Computed values

| Formula | Space group | System | Functional | Remark | Result |
|---|---|---|---|---|---|
| orthorhombic As4 La2 Sr3 | Cmcm | - | DFT-r2SCAN | - | density 4.73 g/cm³; energy above competing phases 59 meV/atom; cohesive energy 4.26 eV/atom |
| triclinic Bi1 C2 Cu1 O6 | P1̄ | - | r²SCAN+rVV10 | - | magnetic moment 0.00 μB per atom |
| Y2MgCo5Ni4 | Cm | - | DFT-r2SCAN | - | density 7.28 g/cm³; energy above competing phases 47 meV/atom; cohesive energy 4.52 eV/atom; states at Fermi level 0.65 per eV per atom |
| triclinic Cu1 Se6 V3 | P1̄ | - | DFT-r2SCAN | - | magnetic moment 0.41 μB per atom |
| orthorhombic Ag1 As1 Se3 | Pna2₁ | - | r²SCAN+rVV10 | - | magnetic moment 0.00 μB per atom |
| orthorhombic Ge1 O2 Sr1 | Pbcm | - | DFT-r2SCAN | - | density 4.88 g/cm³; energy above competing phases 79 meV/atom; cohesive energy 5.16 eV/atom |
| tetragonal Li4 Mn1 O4 P2 | P4̄2₁m | - | the RPA on the spins' coupling (on r²SCAN+U's orbitals) | - | lead of parallel spins by the RPA -298 meV per magnetic atom |
| CaFeN2 | I-42d | - | DFT-r2SCAN | - | spin polarisation of a current along its best direction 0.00 %; largest altermagnetic splitting 0.22 eV; mean altermagnetic splitting 0.042 eV; lead of the best altermagnetic order over the best other 105.9 meV per magnetic atom |
| AlPO4 | I-4 | - | the RPA on two polymorphs | - | correction by the RPA to the energy above the start 0.0 meV per atom; energy above the start by the RPA 0.0 meV per atom; lowering by the RPA of the energy above the start 0.0 meV per atom |
| tetragonal Br2 Ca1 F8 | P4/mcc | - | diffusion Monte Carlo on cohesion (with LDA's fixed nodes) | - | cohesive energy by diffusion Monte Carlo 2.70 eV per atom |
| trigonal B1 Mn1 O5 Y1 | P3 | - | r²SCAN+U | - | formation energy -2.81 eV per atom |
| rhombohedral Po2 Sb2 Se1 | R3̄m | - | r²SCAN+rVV10 | - | shear modulus 20 GPa; Young's modulus 50 GPa |
| Nd2AlMoO6 | P21/c | (111) surface | DFT-r2SCAN | 4f levels left out | ionization energy 3.91 eV |
| hexagonal B4 Gd1 V1 | P6/mmm | - | DFT-r2SCAN | - | calculated band gap 0.00 eV |
| monoclinic Al2 B2 N4 O1 Zn1 | P2₁ | - | DFT-r2SCAN | - | formation energy -1.43 eV per atom |
| rhombohedral Mn1 S2 | R3̄m | - | r²SCAN+rVV10 | - | gain of the lowest order found, collinear or not, over the try's own 1.6 meV per magnetic atom; gain of a non-collinear order with the crystal held 3.4 meV per magnetic atom; angle between the nearest spins that lie on no one line 60 °; gain of a non-collinear order over the lowest collinear one 0.5 meV per magnetic atom; gain of a non-coplanar order over the lowest flat or collinear one 0.0 meV per magnetic atom; lead of the lowest order, collinear or not, over parallel spins 7 meV per magnetic atom |
| monoclinic Hg1 Na1 Ti1 | P2₁/m | - | DFT-r2SCAN | - | formation energy -0.13 eV per atom |
| tetragonal B2 Mn1 Nb2 | P4/mbm | - | PBEsol+DMFT at 600 K with a fixed double counting | - | magnetic ions' share of the states at the poorer edge of the gap by DMFT, taken as 0 if there is no gap or a wide band sets it 0.00 % |
| orthorhombic B1 Co2 Ga1 | Cmcm | - | DFT-r2SCAN | - | volume 10.0 Å³ per atom |
| CuSO4·5H2O | P-1 | - | DFT-HSE06 | - | calculated band gap 4.58 eV |
| tetragonal Cu1 Ga1 S4 Zn2 | I4̄ | - | DFT-r2SCAN | - | magnetic moment 0.00 μB per atom |
| Mg2Zn2SiN4 | Pbca | no spin | DFT-r2SCAN | - | formation energy -0.74 eV per atom |
| hexagonal Co2 Nb1 Te6 | P6₃/mcm | - | r²SCAN+rVV10 | - | density 6.47 g/cm³; energy above competing phases 160 meV/atom; cohesive energy 3.68 eV/atom; states at Fermi level 0.36 per eV per atom |
| orthorhombic Ba1 Pt1 Te3 Zn1 | Pmc2₁ | - | DFT-r2SCAN | - | formation energy -0.96 eV per atom |
| monoclinic Al2 Ca1 S6 Ta1 | P2₁ | - | DFT-r2SCAN | - | formation energy -1.46 eV per atom |
| orthorhombic Be3 In2 O4 | C222₁ | - | DFT-r2SCAN | - | density 5.27 g/cm³; energy above competing phases 206 meV/atom; cohesive energy 5.19 eV/atom; states at Fermi level 0.13 per eV per atom |
| tetragonal Au1 Cu1 Ge1 | P4/nmm | - | DFT-r2SCAN | - | magnetic moment 0.00 μB per atom |
| monoclinic Cu1 Ni1 S4 Y1 | P2/m | - | r²SCAN+rVV10 | - | largest atomic moment 1.28 μB; magnetisation 0.00 T; size of the spin polarisation at Fermi level 0.00 %; lead of parallel spins over the best other order -94 meV per magnetic atom |
| monoclinic Co1 Cu1 Mg1 O3 | P2₁/c | - | r²SCAN+U | - | calculated least direct gap 0.92 eV |
| Ti2TaO6 | P-421m | - | r²SCAN+U | - | shear modulus 106 GPa; Young's modulus 275 GPa |
| tetragonal Cu1 In1 Te4 Zr1 | P4₁22 | - | r²SCAN+rVV10 | - | volume 29.4 Å³ per atom |
| FeGa | P4/mmm | - | DFT-r2SCAN | - | formation energy -0.03 eV per atom |